Simulation summary

At the r2SCAN level, RbY(SeO3)2 (space group No. 62) shows an incompressibility of 29 GPa.
According to r2SCAN+rVV10 with HSE06 band edges, 1L TiS3 in contact with ZrTe2 (remark: this method failed a lab check: a barrier's change between two contacts, against spectra) has a Schottky barrier to the conduction band of 0.413 eV and a Schottky barrier to the valence band of 0.702 eV.
At the r2SCAN+rVV10 with HSE06 band edges level, a HoMg(100)/Ta3N5(110) stack (remark: this method failed a lab check: a barrier's change between two metals on one substrate; 4f levels left out) shows a Schottky barrier to the conduction band of 0.0702 eV and a Schottky barrier to the valence band of 2.16 eV.
At the r2SCAN+rVV10 level, Cs2PbCl6(100) with a VN(100) overlayer shows a d_min (film–substrate) of 2.36 angstrom and a potential step due to the interface dipole of -1.13 eV.
According to r2SCAN+rVV10 with HSE06 band edges, an Al(111)/RuGa2(010) stack (remark: this method failed a lab check: a barrier's change between two metals on one substrate) has a Schottky barrier to the conduction band of 0.374 eV and a Schottky barrier to the valence band of 0.216 eV.
At the HSE06 + spin-orbit coupling level, the In0.875Al0.125As0.1875P0.8125/Al0.3125In0.6875As heterojunction on InP(110) shows a conduction band offset Ec(In0.6875Al0.3125As) − Ec(In0.875Al0.125As0.1875P0.8125) of -0.0492 eV, a valence band offset Ev(In0.875Al0.125As0.1875P0.8125) − Ev(In0.6875Al0.3125As) of -0.323 eV, a theoretical Eg(In0.875Al0.125As0.1875P0.8125) of 1.40 eV and a theoretical Eg(In0.6875Al0.3125As) of 1.02 eV.
At the r2SCAN+rVV10 with HSE06 band edges level, P4/nmm SrTiN2(001) on F-43m InP(100) shows a valence band offset Ev(SrTiN2) − Ev(InP) of 0.930 eV and a conduction band offset Ec(SrTiN2) − Ec(InP) of 1.47 eV.
At the r2SCAN level, ErSb on ZnSe(001) shows an interface energy per unit area of -0.163 J m⁻².